First-principles data

Crystal & Symmetry & Functional & Result \\
\hline
MnO₅Sr₂Y & C2/m & r²SCAN+U & maximum atomic magnetic moment μ_max 3.18 μB; volume magnetization μ_0M 0.00 T; ferromagnetic stabilization energy relative to the lowest competing magnetic order -28 meV per magnetic atom \\
BaSr2Mn4Hg2As4 & I4/mmm & r2SCAN meta-GGA & G 18 GPa; Young's modulus 47 GPa \\